Simulation summary

## reaction Si2Cl6(g) + e⁻ → Si(SiCl3)Cl2(g) + Cl⁻(g)
PBE0-D3(BJ)//ωB97X-D3(BJ) results
remark: not checked against measurements
0 K thermochemical limit for the reaction: 0.97 eV

## electron-induced heterolytic dissociation Pt(CO)2 → Pt(CO)⁻ + CO⁺ in the gas phase
r2SCAN-D4//ωB97X-D3(BJ) results
remark: not checked against measurements
0 K thermochemical limit for the reaction: 14.85 eV

## gas-phase reaction e + CoHF → CoF + H⁺ + 2e
ωB97M-V//ωB97X-D3(BJ) results
remark: not checked against measurements; a ground state's spin is unsure; spin-contaminated
0 K thermochemical limit for the reaction: 16.33 eV

## gas-phase dissociative ionization e⁻ + CuCl(py) → CuCl + pyridine⁺ + 2 e⁻, py: pyridine
PBE0-D3(BJ)//ωB97X-D3(BJ) results
remark: not checked against measurements
0 K thermochemical limit for the reaction: 10.87 eV

## gas-phase dissociative ionization e⁻ + SnMe3Ph → SnMe2Ph + CH3⁺ + 2 e⁻
r2SCAN-D4//ωB97X-D3(BJ) results
remark: not checked against measurements
0 K thermochemical limit for the reaction: 12.80 eV

## electron-impact ion-pair formation from gas-phase LaI3 giving LaI2⁺ and I⁻
ωB97M-V//ωB97X-D3(BJ) results
remark: not checked against measurements
0 K thermochemical limit for the reaction: 6.87 eV

## O2CH⁻ formation from gaseous Sn(O2CH)2 by electron-induced ion-pair dissociation, leaving Sn(O2CH)⁺
B2GP-PLYP-D3(BJ)//ωB97X-D3(BJ) results
remark: not checked against measurements
0 K thermochemical limit for the reaction: 7.66 eV

## the gas-phase dissociative electron attachment e⁻ + AsCl2 → AsCl + Cl⁻
ωB97M-V//ωB97X-D3(BJ) results
remark: not checked against measurements
0 K thermochemical limit for the reaction: -0.41 eV

## gas-phase ion-pair formation e⁻ + MoO2Me → Mo(O)Me⁺ + O⁻ + e⁻
CCSD(T)//ωB97X-D3(BJ) results
remark: not checked against measurements; some of this molecule's thresholds have a large triples correction
0 K thermochemical limit for the reaction: 12.77 eV

## electron attachment to an isolated C3H6 molecule with dissociation into neutral C2H3 and the CH3⁻ anion, parent molecule: propene
r2SCAN-D4//ωB97X-D3(BJ) results
remark: not checked against measurements
0 K thermochemical limit for the reaction: 4.08 eV

## C6H6⁺ + Ru⁻ ion-pair channel in gas-phase electron–Ru(C6H6) collisions
r2SCAN-D4//ωB97X-D3(BJ) results
remark: not checked against measurements; an atom's spin-orbit lowering may be too small
0 K thermochemical limit for the reaction: 10.08 eV

## gas-phase dissociative ionization e⁻ + MoO2Cl2(py) → MoO2Cl2⁺ + pyridine + 2 e⁻, py: pyridine
r2SCAN-D4//ωB97X-D3(BJ) results
remark: not checked against measurements
0 K thermochemical limit for the reaction: 12.16 eV

## gas-phase dissociative attachment (e + P(SH)3 → SH + P(SH)2⁻)
PBE0-D3(BJ)//ωB97X-D3(BJ) results
remark: not checked against measurements
0 K thermochemical limit for the reaction: 0.95 eV

## the gas-phase ion-pair formation e⁻ + Mo(CO)2(CNMe) → Mo(CO)(CNMe)⁻ + CO⁺ + e⁻, CNMe: methyl isocyanide
ωB97M-V//ωB97X-D3(BJ) results
remark: not checked against measurements; unsure, as CCSD(T) disagrees
0 K thermochemical limit for the reaction: 15.65 eV

## the gas-phase dissociative ionization e⁻ + RhI → Rh⁺ + I + 2 e⁻
B2GP-PLYP-D3(BJ)//ωB97X-D3(BJ) results
remark: not checked against measurements; includes a large, rough spin-orbit shift; an atom's spin-orbit lowering may be too small
0 K thermochemical limit for the reaction: 10.04 eV

## gas-phase dissociative electron attachment e⁻ + CuF(vtms) → CuF⁻ + SiMe3(vinyl), vtms: vinyltrimethylsilane
ωB97M-V//ωB97X-D3(BJ) results
remark: not checked against measurements
0 K thermochemical limit for the reaction: 0.70 eV

## the gas-phase ion-pair formation e⁻ + NbS2 → NbS⁺ + S⁻ + e⁻
PBE0-D3(BJ)//ωB97X-D3(BJ) results
remark: not checked against measurements
0 K thermochemical limit for the reaction: 10.17 eV

## gas-phase ion-pair formation e⁻ + PdCp(NH2) → Pd(NH2)⁺ + Cp⁻ + e⁻
r2SCAN-D4//ωB97X-D3(BJ) results
remark: not checked against measurements
0 K thermochemical limit for the reaction: 8.55 eV

## the gas-phase dissociative electron attachment e⁻ + SnH2(iPr) → SnH2 + iPr⁻
ωB97M-V//ωB97X-D3(BJ) results
remark: not checked against measurements
0 K thermochemical limit for the reaction: 1.68 eV

## gas-phase dissociative ionization e⁻ + TeMeBr → TeMe + Br⁺ + 2 e⁻
CCSD(T)//ωB97X-D3(BJ) results
remark: not checked against measurements
0 K thermochemical limit for the reaction: 13.79 eV

## gas-phase dissociative attachment (e + ZrCl3(NH2) → NH2 + ZrCl3⁻)
B2GP-PLYP-D3(BJ)//ωB97X-D3(BJ) results
remark: not checked against measurements; a ground state's spin is unsure; spin-contaminated
0 K thermochemical limit for the reaction: 2.98 eV

## the gas-phase dissociative ionization e⁻ + SnCl(OH)3 → SnCl(OH)2⁺ + OH + 2 e⁻
CCSD(T)//ωB97X-D3(BJ) results
remark: not checked against measurements
0 K thermochemical limit for the reaction: 12.07 eV

## dissociative ionization of gas-phase InF3(CO) by electron impact to give InF2(CO)⁺ + F + 2e⁻
r2SCAN-D4//ωB97X-D3(BJ) results
remark: not checked against measurements
0 K thermochemical limit for the reaction: 12.82 eV

## gas-phase dissociative electron attachment e⁻ + GeMeF2 → GeMeF⁻ + F
ωB97M-V//ωB97X-D3(BJ) results
remark: not checked against measurements
0 K thermochemical limit for the reaction: 3.21 eV